Calculated properties

When Ag₂CrO₂ in P3̄m1 is calculated with DFT (r2SCAN), the mean Cr spin magnetic moment including the spin polarization it induces is 2.81 Bohr magnetons. We ran r2SCAN+U+rVV10 on K₃Na₃CoBr₈ in R3̄m and found that its mean Co spin magnetic moment including the spin polarization it induces is 3 Bohr magnetons. When RbOsCl₆ in R3̄m is calculated with r2SCAN+rVV10, the mean Os spin magnetic moment including the spin polarization it induces is 3 Bohr magnetons. We ran DFT (r2SCAN) on K2NiF4-type Sr₂FeO₄ and found that its mean Fe spin magnetic moment including the spin polarization it induces is 3.8 Bohr magnetons.